Computed values

- gaseous TeCl(NHtBu), name: (tert-butylamido)chlorotellurium: ωB97X-D3(BJ) Te-Cl distance 2.362 Å, Te-N distance 1.954 Å, Cl-Te-N angle 103 degrees